Calculated properties

Ga4In2La3 (C2/m, No. 12) | r2SCAN | reflectance (450 nm): 48 % | reflectance (550 nm): 45 % | reflectance (633 nm): 46 % | reflectance (650 nm): 46 %
PdPt3Sr2Zn4 (P-4m2, No. 115) | r2SCAN | reflectance (450 nm): 52 % | reflectance (550 nm): 63 % | reflectance (633 nm): 64 % | reflectance (650 nm): 64 %
Ge6Pd20Sr3 (Fm-3m, No. 225) | r2SCAN | reflectance (450 nm): 48 % | reflectance (550 nm): 48 % | reflectance (633 nm): 57 % | reflectance (650 nm): 58 %
AlGa2Ti2 (Cmc21, No. 36) | r2SCAN | reflectance (450 nm): 48 % | reflectance (550 nm): 50 % | reflectance (633 nm): 52 % | reflectance (650 nm): 52 %
Ni2ScTi2 (P4/mbm, No. 127) | r2SCAN | reflectance (450 nm): 48 % | reflectance (550 nm): 51 % | reflectance (633 nm): 53 % | reflectance (650 nm): 54 %
Ac3Bi2Te (Immm) | r2SCAN+rVV10 | reflectance (450 nm): 35 % | reflectance (550 nm): 33 % | reflectance (633 nm): 32 % | reflectance (650 nm): 32 %
GaIrMnZn (F-43m, No. 216) | r2SCAN | reflectance (450 nm): 39 % | reflectance (550 nm): 44 % | reflectance (633 nm): 46 % | reflectance (650 nm): 46 %
Au4In3Sb3 (P3m1, No. 156) | r2SCAN | reflectance (450 nm): 68 % | reflectance (550 nm): 69 % | reflectance (633 nm): 72 % | reflectance (650 nm): 71 %
Ca2FSr (Fd-3m, No. 227) | r2SCAN+rVV10 | reflectance (450 nm): 44 % | reflectance (550 nm): 58 % | reflectance (633 nm): 57 % | reflectance (650 nm): 57 %
CoZr2 (Cmcm, No. 63) | r2SCAN | reflectance (450 nm): 55 % | reflectance (550 nm): 57 % | reflectance (633 nm): 56 % | reflectance (650 nm): 57 %
AgAl3Ca4 (Pmm2, No. 25) | r2SCAN | reflectance (450 nm): 62 % | reflectance (550 nm): 61 % | reflectance (633 nm): 63 % | reflectance (650 nm): 64 %
Ca2Au2Al6Si3 (I4mm) | r2SCAN | reflectance (450 nm): 56 % | reflectance (550 nm): 51 % | reflectance (633 nm): 50 % | reflectance (650 nm): 50 %
BiO4Pd2 (P-1, No. 2) | r2SCAN | reflectance (450 nm): 31 % | reflectance (550 nm): 32 % | reflectance (633 nm): 34 % | reflectance (650 nm): 33 %
Ba2MgAu4Ga3 (P-4m2) | r2SCAN | reflectance (450 nm): 61 % | reflectance (550 nm): 64 % | reflectance (633 nm): 65 % | reflectance (650 nm): 64 %
GaS2SeY4 (P2/m, No. 10) | r2SCAN | reflectance (450 nm): 32 % | reflectance (550 nm): 36 % | reflectance (633 nm): 42 % | reflectance (650 nm): 42 %
Cu5Pt (Cm, No. 8) | r2SCAN | reflectance (450 nm): 58 % | reflectance (550 nm): 66 % | reflectance (633 nm): 67 % | reflectance (650 nm): 66 %